Sc4SbTe3 (100) (#139) (top layer Sc4SbTe3, then Sc4SbTe3) was studied in r²SCAN+rVV10, where its perpendicular relaxation of the outermost scandium atoms away from the slab's central plane equals -0.18 Å, its perpendicular relaxation of the outermost tellurium atoms away from the slab's central plane equals 0.19 Å and its perpendicular relaxation of the outermost antimony atoms away from the slab's central plane equals 0.19 Å.
Ti3Ru4Zn (0001) (#166) (top layer a half layer of Zn, then Ru) was studied in r²SCAN, where its electron work function equals 4.4 eV.
Within r²SCAN with HSE06 band edges, Na in an interstitial position in cubic Sc2O3 (at the allowed chemical potentials that minimize its formation energy) (remark: further charges may be stable) is found to have a formation energy E_f of the defect with charge +1 for a Fermi level at the top of the valence band of -1.88 eV and a formation energy E_f of the defect with charge 0 for a Fermi level at the top of the valence band of 3.04 eV.
Within HSE06, Zn substituting for Ga next to H in an interstitial position in GaAs is found to have a complex binding energy (Zn_Ga^{-1} + H_i^{+1} ⇌ (Zn_Ga–H_i)^{0}, energy cost of separating the pair) of 0.74 eV.